Calculations on Ba6Au3In (P2_1/m, no. 11) with r2SCAN yield an E_f of -0.6 eV per atom. Calculations on a randomly substituted solid solution of Cr3Ge0.25Ir0.75 (Pm-3n, no. 223) with r2SCAN yield an E_f of 0.0 eV per atom. With r2SCAN+rVV10, we obtain for a random alloy of Cu2ZnGeTe3.75S0.25 (I-4) an E_f of -0.2 eV per atom. Calculations on Ti2CBi (Pmmn, no. 59) with r2SCAN+rVV10 yield an E_f of -0.7 eV per atom. With r2SCAN+U, we obtain for a randomly substituted solid solution of CaRh0.75V0.25O3 (Pnma, no. 62) an E_f of -2.2 eV per atom. With r2SCAN, we obtain for a randomly substituted solid solution of Hf0.9Zr0.1O2 (P2_1/c, no. 14) an E_f of -3.8 eV per atom. Calculations on ordered DySI0.5Br0.5 (Pmm2, no. 25) with r2SCAN+rVV10 yield an E_f of -2.2 eV per atom.